Simulation summary

Crystal & Case & Theory & Remark & Core-level C 1s binding energy (from the vacuum level of the adsorbate-free surface, calibrated to one measured line) [eV] \\
\hline
amorphous SiO2 with 2.1 OSiMe3 and 2.1 OH per nm² & C atom (in CH2O2; bonded to H and 2 O, and to C of the surface) of reacted HCOOH (turned into C2H5O2 (with CH3 from the slab, on Si)), θ = 0.69 nm⁻² & HSE06 ΔSCF on r2SCAN+rVV10 geometries & its lab check passed, but had no case like this; one small patch, and a learned potential made the glass; the surface is metastable, as it has a lower form; other products may be lower & 292.72 \\